CuLa4Pd (space group P4/mcc)
functional: r2SCAN meta-GGA
5d-projected electron count per La site in the occupied bands: 2.3
centroid of the occupied La 5d PDOS (EF = 0): -1.27 eV
4f-projected electron count per La site in the occupied bands: 0.1
centroid of the occupied La 4f PDOS (EF = 0): -1.25 eV
4d-projected electron count per Pd site in the occupied bands: 9.2
centroid of the occupied Pd 4d PDOS (EF = 0): -3.31 eV

C14H14Sn (space group P-1)
functional: r2SCAN+rVV10
1s-projected electron count per H site in the occupied bands: 0.6
VBM-referenced center of mass of the occupied H 1s partial DOS: -5.42 eV

Ba4F4FeGa2S6 (space group Pnma)
functional: r2SCAN meta-GGA
5p-projected electron count per Ba site in the occupied bands: 6.0
VBM-referenced center of mass of the occupied Ba 5p partial DOS: -12.54 eV
3d-projected electron count per Fe site in the occupied bands: 6.3
VBM-referenced center of mass of the occupied Fe 3d partial DOS: -3.11 eV
4s-projected electron count per Ga site in the occupied bands: 0.9
VBM-referenced center of mass of the occupied Ga 4s partial DOS: -8.59 eV

C12H24Br8Fe2N24Zn (space group P-3)
functional: r2SCAN+rVV10
2p-projected electron count per N site in the occupied bands: 3.2
VBM-referenced center of mass of the occupied N 2p partial DOS: -4.60 eV
1s-projected electron count per H site in the occupied bands: 0.7
VBM-referenced center of mass of the occupied H 1s partial DOS: -5.62 eV
4p-projected electron count per Br site in the occupied bands: 5.5
VBM-referenced center of mass of the occupied Br 4p partial DOS: -1.17 eV